Simulation summary

[DFT-LDA] Hf4RuRh3 in I4/mmm, (100) surface, 4.5 Å film: DOS within ~0.2 eV of E_F = 0.646 states/eV per atom
[optB86b-vdW] hexagonal Fe3GaSi2 in P6/mmm: formation energy = -0.32 eV/atom
[HSE06 hybrid DFT] tetragonal Cs2PbGeBr6 in I4/mmm: calculated largest spacing between adjacent energy levels near the Fermi level = 1.704 eV, calculated HOMO-LUMO gap = 1.704 eV
[HSE06 hybrid DFT] trigonal Ba3Ti2MnO9 in P-3m1, neutral oxygen vacancy (V_O) (next to 1 Mn and 1 Ti), 30-atom cell, μ_i = μ_i(pure element) (remark: doubtful: it includes the strain energy of another functional's geometry): defect formation enthalpy ΔH_f = 1.52 eV
[PET-MAD-S 1.6 (machine-learned potential)] SrSnS2F in P4/nmm: bulk modulus B_0 = 58 GPa
[SevenNet-l3i5 (machine-learned potential)] orthorhombic BaSi2 in Pnma, Zn substituting for Si (site 1 of 3), 1 in 32: substitutional energy = 0.76 eV
[TASK] monoclinic HfNbSeTe3 in Pm, neutral niobium-on-tellurium antisite (Nb_Te) (site 2 of 3), 24-atom supercell: DOS within ~0.4 eV of E_F = 0.370 states/eV per atom
[DFT-LDA] rhombohedral Ti2Pt3Zn2 in R-3m, gallium substituting for zinc (Ga_Zn), on 1 of 8 sublattice sites: DOS within ~0.4 eV of E_F = 0.621 states/eV per atom
[B1WC] cinnabar-type CdTe in P3121: calculated largest spacing between adjacent energy levels near the Fermi level = 0.796 eV, calculated HOMO-LUMO gap = 0.796 eV; vs observed: CdTe (zincblende, F-43m): band gap = 1.43 eV (298 K)
[DFT (PBEsol)] monoclinic Ti2VC2 in C2/m, neutral vanadium-on-titanium antisite (4-fold site), 30-atom cell, μ_i = μ_i(pure element): defect formation enthalpy ΔH_f = 0.39 eV
[HSE12] wurtzite-derived ZnSiN2, iron substituting for silicon (Fe_Si), Fe doping level: 25%: calculated largest spacing between adjacent energy levels near the Fermi level = 2.192 eV, calculated HOMO-LUMO gap = 0.000 eV, total spin magnetic moment of the cell = 4 μ_B, max. atomic spin moment m_s = 3.676 μ_B
[DFT (PBEsol)] IrCo4 in I4/mmm: magnetization M = 1.20 Bohr magnetons per atom